Relaxed structures from a DFT study of a neutral Mg atom on Ga's site in clean GaSb(110)

They can include metastable forms and reference structures, such as a clean host or a free molecule. Learned potentials proposed many of the starting structures, and made any amorphous part.

A slab (Ga53H12MgSb54, net moment 0.8 μB), relaxed in r2SCAN+rVV10 with the first 24 atoms held:
120
Lattice="12.9505 0 0 0 12.2098 0 0 0 32.5" pbc="T T F"
H 2.158 3.586 6
H 6.475 3.586 6
H 10.792 3.586 6
H 2.158 9.691 6
H 6.475 9.691 6
H 10.792 9.691 6
H 0 0.906 6.122
H 4.317 0.906 6.122
H 8.634 0.906 6.122
H 0 7.011 6.122
H 4.317 7.011 6.122
H 8.634 7.011 6.122
Ga 0 0 7.404
Ga 4.317 0 7.404
Ga 8.634 0 7.404
Sb 2.158 4.579 7.404
Sb 6.475 4.579 7.404
Sb 10.792 4.579 7.404
Ga 0 6.105 7.404
Ga 4.317 6.105 7.404
Ga 8.634 6.105 7.404
Sb 2.158 10.684 7.404
Sb 6.475 10.684 7.404
Sb 10.792 10.684 7.404
Ga 2.159 2.968 9.51
Ga 6.475 2.968 9.51
Ga 10.792 2.967 9.508
Ga 2.159 9.071 9.508
Ga 6.475 9.071 9.508
Ga 10.792 9.071 9.508
Sb 0 1.442 9.582
Sb 4.317 1.441 9.583
Sb 8.633 1.442 9.582
Sb 0.001 7.546 9.583
Sb 4.317 7.545 9.583
Sb 8.633 7.546 9.583
Sb 2.159 4.486 11.685
Sb 6.475 4.486 11.685
Sb 10.792 4.488 11.681
Ga 0.001 6.014 11.726
Ga 4.317 6.014 11.725
Ga 8.633 6.014 11.726
Sb 2.159 10.592 11.681
Sb 6.475 10.592 11.681
Sb 10.792 10.591 11.681
Ga 0 12.118 11.722
Ga 4.317 12.12 11.726
Ga 8.634 12.118 11.722
Sb 0 1.44 13.863
Sb 4.317 1.439 13.871
Sb 8.634 1.44 13.863
Ga 2.159 2.969 13.86
Ga 6.475 2.969 13.859
Ga 10.792 2.97 13.853
Sb 0.001 7.544 13.87
Sb 4.317 7.542 13.869
Sb 8.633 7.544 13.87
Ga 2.16 9.073 13.853
Ga 6.474 9.073 13.853
Ga 10.792 9.073 13.854
Sb 2.16 4.486 16.029
Sb 6.474 4.486 16.028
Sb 10.792 4.494 16.017
Ga 0.004 6.018 16.026
Ga 4.317 6.019 16.027
Ga 8.629 6.018 16.026
Sb 2.159 10.596 16.017
Sb 6.475 10.596 16.017
Sb 10.792 10.595 16.018
Ga 0 12.125 16.017
Ga 4.317 12.126 16.028
Ga 8.633 12.125 16.017
Sb -0.001 1.451 18.156
Sb 4.317 1.451 18.172
Sb 8.635 1.451 18.156
Ga 2.159 2.985 18.222
Ga 6.475 2.985 18.222
Ga 10.792 2.984 18.199
Sb 0.005 7.548 18.171
Sb 4.317 7.545 18.171
Sb 8.629 7.548 18.17
Ga 2.164 9.081 18.196
Ga 6.47 9.081 18.196
Ga 10.792 9.068 18.188
Ga 0.008 6.027 20.334
Ga 8.626 6.027 20.334
Ga 4.317 12.141 20.334
Ga 8.649 12.121 20.298
Ga 12.934 12.121 20.297
Sb 2.171 4.499 20.393
Sb 6.463 4.499 20.392
Sb 10.792 4.495 20.368
Ga 4.317 6.073 20.366
Sb 2.154 10.603 20.355
Sb 6.48 10.603 20.356
Sb 10.792 10.566 20.361
Sb 0 1.47 22.426
Sb 8.633 1.471 22.427
Sb 4.316 1.507 22.469
Sb 0.022 7.565 22.492
Sb 4.317 7.571 22.525
Sb 8.613 7.566 22.491
Ga 10.792 3.013 22.596
Ga 2.186 9.121 22.575
Ga 6.448 9.121 22.575
Ga 10.793 9.087 22.596
Ga 2.14 3.044 22.652
Ga 6.493 3.044 22.652
Ga 4.317 11.707 24.142
Ga 8.636 11.698 24.131
Ga 12.947 11.698 24.131
Ga 0.009 5.539 24.179
Ga 8.624 5.539 24.177
Mg 4.309 5.549 24.417
Sb 10.791 4.295 24.926
Sb 2.156 10.424 24.907
Sb 6.477 10.424 24.907
Sb 10.792 10.415 24.912
Sb 2.006 4.142 25.034
Sb 6.622 4.15 25.03

A slab (Ga53H12MgSb54), relaxed in r2SCAN+rVV10 with the first 24 atoms held:
120
Lattice="12.9505 0 0 0 12.2098 0 0 0 32.5" pbc="T T F"
H 2.158 3.586 6
H 6.475 3.586 6
H 10.792 3.586 6
H 2.158 9.691 6
H 6.475 9.691 6
H 10.792 9.691 6
H 0 0.906 6.122
H 4.317 0.906 6.122
H 8.634 0.906 6.122
H 0 7.011 6.122
H 4.317 7.011 6.122
H 8.634 7.011 6.122
Ga 0 0 7.404
Ga 4.317 0 7.404
Ga 8.634 0 7.404
Sb 2.158 4.579 7.404
Sb 6.475 4.579 7.404
Sb 10.792 4.579 7.404
Ga 0 6.105 7.404
Ga 4.317 6.105 7.404
Ga 8.634 6.105 7.404
Sb 2.158 10.684 7.404
Sb 6.475 10.684 7.404
Sb 10.792 10.684 7.404
Ga 2.159 2.967 9.509
Ga 6.475 2.967 9.509
Ga 10.793 2.967 9.509
Ga 2.159 9.073 9.509
Ga 6.476 9.072 9.509
Ga 10.793 9.072 9.509
Sb 0 1.441 9.584
Sb 4.317 1.441 9.584
Sb 8.634 1.441 9.583
Sb 0.001 7.547 9.582
Sb 4.317 7.547 9.582
Sb 8.634 7.546 9.583
Sb 2.16 4.486 11.683
Sb 6.476 4.488 11.682
Sb 10.793 4.487 11.682
Ga 0.002 6.015 11.723
Ga 4.318 6.015 11.724
Ga 8.635 6.015 11.726
Sb 2.159 10.593 11.681
Sb 6.476 10.592 11.682
Sb 10.793 10.592 11.682
Ga 0.002 12.121 11.73
Ga 4.319 12.121 11.73
Ga 8.635 12.12 11.726
Sb 0.002 1.439 13.874
Sb 4.318 1.439 13.875
Sb 8.635 1.444 13.867
Ga 2.162 2.971 13.858
Ga 6.476 2.971 13.855
Ga 10.797 2.971 13.856
Sb 0.002 7.545 13.864
Sb 4.319 7.545 13.865
Sb 8.636 7.545 13.868
Ga 2.162 9.076 13.854
Ga 6.478 9.076 13.856
Ga 10.795 9.076 13.855
Sb 2.162 4.486 16.024
Sb 6.477 4.488 16.021
Sb 10.797 4.489 16.021
Ga 0.007 6.019 16.019
Ga 4.32 6.019 16.021
Ga 8.639 6.016 16.022
Sb 2.162 10.599 16.016
Sb 6.48 10.601 16.017
Sb 10.795 10.602 16.016
Ga 0.007 12.132 16.04
Ga 4.32 12.131 16.04
Ga 8.638 12.132 16.025
Sb 8.64 1.448 18.168
Sb 0.014 1.452 18.184
Sb 4.314 1.452 18.186
Ga 2.167 3.009 18.235
Ga 6.478 2.975 18.206
Ga 10.804 2.976 18.205
Sb 8.639 7.544 18.165
Sb -0.001 7.562 18.15
Sb 4.328 7.561 18.153
Ga 2.166 9.086 18.198
Ga 6.488 9.083 18.193
Ga 10.793 9.084 18.192
Ga 0.03 6.018 20.286
Ga 4.31 6.016 20.29
Ga 8.645 6 20.313
Ga 8.645 12.129 20.325
Sb 2.165 4.488 20.407
Sb 6.474 4.476 20.376
Sb 10.81 4.477 20.375
Sb 2.168 10.606 20.357
Sb 6.481 10.595 20.358
Sb 10.803 10.595 20.357
Ga 0.008 12.147 20.359
Ga 4.332 12.149 20.361
Sb 0.013 7.569 22.431
Sb 4.33 7.57 22.433
Sb 8.647 7.564 22.447
Sb 0.022 1.463 22.506
Sb 4.32 1.462 22.511
Sb 8.646 1.465 22.473
Ga 6.482 2.972 22.604
Ga 10.816 2.973 22.602
Ga 2.174 9.11 22.57
Ga 6.491 9.106 22.58
Ga 10.809 9.107 22.58
Mg 2.174 3.181 22.925
Ga 8.653 5.565 24.148
Ga 4.379 11.64 24.136
Ga 12.937 11.642 24.136
Ga 8.653 11.657 24.153
Ga 0.054 5.675 24.256
Ga 4.301 5.674 24.256
Sb 6.474 4.317 24.908
Sb 10.829 4.316 24.908
Sb 6.515 10.345 24.939
Sb 2.179 10.391 24.896
Sb 10.793 10.351 24.935
Sb 2.175 4.655 25.338

A slab (Ga53H12MgSb54), relaxed in r2SCAN+rVV10 with the first 24 atoms held:
120
Lattice="12.9505 0 0 0 12.2098 0 0 0 32.5" pbc="T T F"
H 2.158 3.586 6
H 6.475 3.586 6
H 10.792 3.586 6
H 2.158 9.691 6
H 6.475 9.691 6
H 10.792 9.691 6
H 0 0.906 6.122
H 4.317 0.906 6.122
H 8.634 0.906 6.122
H 0 7.011 6.122
H 4.317 7.011 6.122
H 8.634 7.011 6.122
Ga 0 0 7.404
Ga 4.317 0 7.404
Ga 8.634 0 7.404
Sb 2.158 4.579 7.404
Sb 6.475 4.579 7.404
Sb 10.792 4.579 7.404
Ga 0 6.105 7.404
Ga 4.317 6.105 7.404
Ga 8.634 6.105 7.404
Sb 2.158 10.684 7.404
Sb 6.475 10.684 7.404
Sb 10.792 10.684 7.404
Ga 2.159 2.966 9.51
Ga 6.476 2.966 9.51
Ga 10.793 2.968 9.51
Ga 2.159 9.074 9.51
Ga 6.477 9.074 9.51
Ga 10.793 9.073 9.51
Sb 0 1.441 9.582
Sb 4.317 1.439 9.584
Sb 8.635 1.441 9.583
Sb 0.001 7.546 9.583
Sb 4.317 7.549 9.577
Sb 8.633 7.547 9.583
Sb 2.161 4.484 11.683
Sb 6.475 4.484 11.684
Sb 10.793 4.494 11.679
Ga 0.007 6.015 11.727
Ga 4.319 6.015 11.713
Ga 8.631 6.016 11.726
Sb 2.159 10.593 11.685
Sb 6.478 10.593 11.686
Sb 10.793 10.59 11.685
Ga 0.001 12.121 11.726
Ga 4.319 12.121 11.731
Ga 8.637 12.121 11.727
Sb 4.319 7.541 13.85
Sb 4.319 1.443 13.873
Sb 8.64 1.45 13.864
Sb 12.948 1.45 13.862
Ga 2.164 2.977 13.867
Ga 6.478 2.978 13.868
Ga 10.796 2.983 13.853
Sb 0.008 7.537 13.874
Sb 8.631 7.537 13.874
Ga 2.165 9.075 13.86
Ga 6.478 9.074 13.861
Ga 10.796 9.058 13.85
Sb 2.173 4.49 16.036
Sb 6.47 4.49 16.038
Sb 10.796 4.494 16.025
Ga 0.015 6.016 16.037
Ga 8.632 6.017 16.037
Ga 4.324 6.052 16.025
Sb 2.15 10.617 16.012
Sb 6.491 10.614 16.014
Sb 10.796 10.571 16.015
Ga 4.324 12.13 16.034
Ga 8.66 12.121 16.007
Ga 12.936 12.123 16.006
Sb 4.321 7.598 18.129
Sb 8.655 1.424 18.155
Sb 12.943 1.424 18.154
Sb 4.325 1.451 18.176
Ga 2.143 2.96 18.217
Ga 6.512 2.961 18.22
Ga 10.802 2.978 18.206
Sb 0.021 7.552 18.18
Sb 8.625 7.551 18.181
Ga 2.179 9.102 18.186
Ga 6.473 9.1 18.189
Ga 10.801 9.06 18.204
Ga 0.025 6.004 20.33
Ga 8.633 6.003 20.33
Ga 0.015 12.117 20.319
Ga 4.331 12.132 20.332
Ga 8.647 12.117 20.32
Sb 2.119 4.436 20.378
Sb 6.53 4.437 20.381
Sb 10.801 4.509 20.365
Mg 4.329 6.071 20.403
Sb 2.173 10.585 20.39
Sb 6.483 10.585 20.391
Sb 10.803 10.579 20.371
Sb 8.674 1.445 22.476
Sb 12.944 1.448 22.474
Sb 4.334 1.491 22.47
Sb 0.03 7.585 22.476
Sb 8.632 7.585 22.476
Ga 2.141 2.995 22.594
Ga 6.534 2.993 22.592
Ga 10.81 3.018 22.578
Sb 4.331 7.679 22.638
Ga 10.809 9.105 22.604
Ga 2.165 9.172 22.68
Ga 6.501 9.17 22.681
Ga 0.027 5.581 24.161
Ga 4.336 5.628 24.208
Ga 8.645 5.581 24.161
Ga 4.338 11.736 24.198
Ga 8.686 11.701 24.207
Ga 12.941 11.704 24.206
Sb 2.178 4.292 24.924
Sb 6.492 4.292 24.922
Sb 10.81 4.3 24.915
Sb 10.813 10.366 24.957
Sb 2.16 10.487 25.002
Sb 6.512 10.485 25.002

A slab (Ga53H12MgSb54), relaxed in r2SCAN+rVV10 with the first 24 atoms held:
120
Lattice="12.9505 0 0 0 12.2098 0 0 0 32.5" pbc="T T F"
H 2.158 3.586 6
H 6.475 3.586 6
H 10.792 3.586 6
H 2.158 9.691 6
H 6.475 9.691 6
H 10.792 9.691 6
H 0 0.906 6.122
H 4.317 0.906 6.122
H 8.634 0.906 6.122
H 0 7.011 6.122
H 4.317 7.011 6.122
H 8.634 7.011 6.122
Ga 0 0 7.404
Ga 4.317 0 7.404
Ga 8.634 0 7.404
Sb 2.158 4.579 7.404
Sb 6.475 4.579 7.404
Sb 10.792 4.579 7.404
Ga 0 6.105 7.404
Ga 4.317 6.105 7.404
Ga 8.634 6.105 7.404
Sb 2.158 10.684 7.404
Sb 6.475 10.684 7.404
Sb 10.792 10.684 7.404
Ga 2.159 2.963 9.496
Ga 6.472 2.967 9.509
Ga 10.798 2.967 9.509
Ga 2.16 9.074 9.513
Ga 6.478 9.074 9.51
Ga 10.792 9.073 9.51
Sb 0.001 1.437 9.585
Sb 4.316 1.437 9.585
Sb 8.634 1.447 9.58
Sb -0.001 7.547 9.584
Sb 4.319 7.547 9.584
Sb 8.634 7.543 9.586
Sb 2.16 4.485 11.655
Sb 6.471 4.478 11.686
Sb 10.798 4.478 11.686
Ga 0.004 6.016 11.728
Ga 4.318 6.016 11.728
Ga 8.636 5.997 11.72
Sb 2.159 10.595 11.686
Sb 6.482 10.601 11.679
Sb 10.787 10.601 11.678
Ga 0.002 12.125 11.739
Ga 4.319 12.126 11.739
Ga 8.636 12.134 11.726
Ga 2.163 2.997 13.838
Ga 6.502 9.067 13.837
Ga 10.773 9.069 13.836
Sb 0.01 1.437 13.885
Sb 4.311 1.437 13.886
Sb 8.636 1.44 13.878
Ga 6.473 2.966 13.867
Ga 10.803 2.966 13.868
Sb 8.636 7.515 13.865
Sb 4.332 7.563 13.859
Sb 12.938 7.566 13.857
Ga 2.163 9.079 13.863
Sb 2.16 4.536 15.954
Sb 6.467 4.484 16.035
Sb 10.808 4.486 16.034
Ga 0.015 6.037 16.002
Ga 4.315 6.034 16.005
Ga 8.639 6 16.035
Sb 2.164 10.599 16.027
Sb 6.497 10.563 16.011
Sb 10.78 10.563 16.011
Ga 4.357 12.101 16.04
Ga 8.641 12.119 16.035
Ga 12.927 12.1 16.038
Sb 4.374 1.385 18.174
Sb 8.64 1.447 18.174
Sb 12.904 1.384 18.173
Ga 6.479 2.943 18.207
Ga 10.807 2.944 18.207
Mg 2.168 2.994 18.226
Sb 0.013 7.541 18.181
Sb 4.318 7.541 18.182
Sb 8.641 7.542 18.179
Ga 2.168 9.083 18.206
Ga 6.481 9.072 18.212
Ga 10.807 9.071 18.212
Ga 8.646 6.013 20.334
Ga 4.356 12.114 20.329
Ga 8.648 12.123 20.325
Ga 12.943 12.115 20.331
Sb 6.471 4.495 20.364
Sb 10.817 4.496 20.364
Ga 0.025 6.055 20.377
Ga 4.317 6.055 20.378
Sb 2.171 10.596 20.379
Sb 6.499 10.567 20.403
Sb 10.792 10.569 20.401
Sb 2.168 4.547 20.472
Sb 0.031 1.497 22.469
Sb 4.314 1.497 22.468
Sb 8.647 1.49 22.46
Sb 4.347 7.606 22.522
Sb 8.649 7.555 22.503
Sb 12.949 7.607 22.522
Ga 6.483 3.023 22.588
Ga 10.815 3.023 22.588
Ga 2.174 9.134 22.613
Ga 6.515 9.123 22.644
Ga 10.784 9.125 22.644
Ga 2.174 3.083 22.667
Ga 0.026 5.595 24.206
Ga 4.327 5.594 24.206
Ga 8.653 5.556 24.19
Ga 0.016 11.716 24.166
Ga 4.336 11.717 24.164
Ga 8.651 11.727 24.177
Sb 6.484 4.284 24.943
Sb 10.818 4.283 24.943
Sb 2.175 10.439 24.944
Sb 2.175 4.33 25.035
Sb 6.497 10.448 24.959
Sb 10.802 10.449 24.959

A slab (Ga53H12MgSb54), relaxed in r2SCAN+rVV10 with the first 24 atoms held:
120
Lattice="12.9505 0 0 0 12.2098 0 0 0 32.5" pbc="T T F"
H 2.158 3.586 6
H 6.475 3.586 6
H 10.792 3.586 6
H 2.158 9.691 6
H 6.475 9.691 6
H 10.792 9.691 6
H 0 0.906 6.122
H 4.317 0.906 6.122
H 8.634 0.906 6.122
H 0 7.011 6.122
H 4.317 7.011 6.122
H 8.634 7.011 6.122
Ga 0 0 7.404
Ga 4.317 0 7.404
Ga 8.634 0 7.404
Sb 2.158 4.579 7.404
Sb 6.475 4.579 7.404
Sb 10.792 4.579 7.404
Ga 0 6.105 7.404
Ga 4.317 6.105 7.404
Ga 8.634 6.105 7.404
Sb 2.158 10.684 7.404
Sb 6.475 10.684 7.404
Sb 10.792 10.684 7.404
Ga 2.16 2.985 9.501
Ga 6.47 2.965 9.514
Ga 10.8 2.966 9.515
Ga 2.16 9.076 9.515
Ga 6.495 9.068 9.499
Ga 10.776 9.068 9.499
Sb 0.006 1.434 9.592
Sb 4.312 1.434 9.592
Sb 8.634 1.44 9.588
Sb 8.634 7.525 9.588
Sb 4.332 7.565 9.573
Sb 12.935 7.566 9.572
Sb 2.158 4.532 11.617
Sb 6.462 4.48 11.696
Sb 10.807 4.48 11.695
Ga 0.014 6.032 11.701
Ga 4.309 6.031 11.703
Ga 8.636 5.991 11.734
Sb 2.161 10.597 11.688
Sb 6.493 10.566 11.677
Sb 10.777 10.566 11.678
Ga 4.35 12.101 11.738
Ga 8.638 12.12 11.735
Ga 12.926 12.101 11.737
Sb 4.368 1.38 13.879
Sb 8.635 1.443 13.88
Sb 12.9 1.379 13.879
Ga 6.473 2.938 13.862
Ga 10.802 2.939 13.862
Mg 2.162 2.99 13.875
Sb 0.009 7.533 13.879
Sb 4.315 7.532 13.88
Sb 8.636 7.53 13.879
Ga 2.164 9.076 13.86
Ga 6.478 9.062 13.864
Ga 10.801 9.062 13.864
Sb 6.465 4.491 16.022
Sb 10.811 4.491 16.022
Ga 8.64 6.003 16.035
Sb 2.165 10.601 16.029
Sb 6.497 10.568 16.05
Sb 10.783 10.569 16.049
Ga 4.355 12.107 16.029
Ga 8.642 12.123 16.031
Ga 12.932 12.107 16.03
Sb 2.163 4.547 16.121
Ga 0.016 6.045 16.072
Ga 4.315 6.046 16.075
Sb 0.017 1.454 18.173
Sb 4.315 1.454 18.172
Sb 8.641 1.455 18.178
Ga 2.168 3.015 18.247
Ga 6.477 2.981 18.201
Ga 10.808 2.982 18.201
Sb 8.641 7.534 18.193
Sb 4.339 7.582 18.207
Sb 12.942 7.583 18.207
Ga 2.167 9.095 18.209
Ga 6.507 9.087 18.238
Ga 10.78 9.088 18.239
Ga 0.013 6.036 20.345
Ga 4.326 6.036 20.346
Ga 8.645 6.019 20.347
Ga 0.012 12.152 20.334
Ga 4.327 12.151 20.333
Ga 8.644 12.158 20.344
Sb 2.168 4.496 20.434
Sb 6.48 4.49 20.383
Sb 10.807 4.49 20.384
Sb 2.168 10.61 20.383
Sb 6.49 10.617 20.396
Sb 10.795 10.618 20.397
Sb 0.015 1.487 22.498
Sb 4.324 1.487 22.498
Sb 8.644 1.496 22.498
Sb 0.009 7.594 22.498
Sb 4.329 7.593 22.498
Sb 8.644 7.591 22.49
Ga 6.482 3.031 22.615
Ga 10.809 3.03 22.615
Ga 2.17 9.136 22.607
Ga 6.488 9.137 22.615
Ga 10.802 9.137 22.616
Ga 2.17 3.035 22.656
Ga 0.015 5.603 24.197
Ga 4.327 5.603 24.197
Ga 8.646 5.598 24.185
Ga 0.011 11.697 24.186
Ga 4.331 11.697 24.185
Ga 8.646 11.704 24.186
Sb 2.17 4.328 24.993
Sb 6.487 4.316 24.957
Sb 10.805 4.316 24.956
Sb 2.171 10.414 24.954
Sb 6.49 10.418 24.959
Sb 10.801 10.418 24.96
